At the mBEEF level, bismuth dioxide (BiO2) [P-1] shows a calculated widest band gap in the vicinity of the Fermi level of 1.502 eV and a calculated ε(lowest unoccupied) − ε(highest occupied) of 1.502 eV. Measurements on BiO2 (monoclinic, C2/c) find an optical gap of 2.0 eV (powder, UV-Vis diffuse reflectance).
According to r2SCAN+rVV10, a Pt6Ni5P(001) slab [Immm] (slab thickness = 17.2 Å) (remark: doubtful: it includes the strain energy of another functional's geometry) has a surface energy per unit area of 2.44 J m⁻².